2-atom Fe cluster on a free-standing MoS2 monolayer with 1/16 of the top-layer S atoms removed, lowest-energy structure found, unreacted with the surface; PBEsol (remark: the same calculation in r2SCAN+rVV10 missed its lab check; a cluster changed between flat and heaped in this method; its magnetic state differs between methods); per-atom energy with the bulk metal as zero 1.62 eV; cluster binding energy per atom with respect to atoms in vacuum (> 0 if bound) 4.04 eV
W_2 cluster on OH/H-terminated Si(100)-(2×1) (one OH and one H per dimer, all OH on the same side of the dimer row), lowest energy found, reactions with the surface allowed; rev-vdW-DF2 (remark: the same calculation in r2SCAN+rVV10 missed its lab check; an atom lies within the surface; the lowest form lies wholly beneath the top layer; it reacts with the surface, and a lower structure may well be missing); per-atom energy with the bulk metal as zero 2.91 eV
Ru_2 adsorbed on Cl-covered α-cristobalite SiO2(101) (4.9 Cl/nm²), lowest-energy structure found, unreacted with the surface; r2SCAN+rVV10 (remark: this method missed its lab check; rests on an intact structure that is metastable against reacting with the surface; the flat form may be barely stable, or a saddle; its magnetic state differs between methods); per-atom energy with the bulk metal as zero 4.88 eV; cluster binding energy per atom with respect to atoms in vacuum (> 0 if bound) 1.79 eV
3-atom palladium cluster on oxygen-covered Mo(110) (1/2 monolayer, three-fold hollows, 2×1), lowest energy found, reactions with the surface allowed; RPBE (remark: the same calculation in r2SCAN+rVV10 missed its lab check; it reacts with the surface, and a lower structure may well be missing; this method wrongly makes the bulk metal magnetic); per-atom energy with the bulk metal as zero 0.01 eV
Mg_3 cluster on uncovered β-Si3N4(0001), lowest-energy structure found, unreacted with the surface; r2SCAN+rVV10 (remark: this method missed its lab check; the surface is metastable, as it has a lower form); per-atom energy with the bulk metal as zero -1.63 eV; cluster binding energy per atom with respect to atoms in vacuum (> 0 if bound) 3.44 eV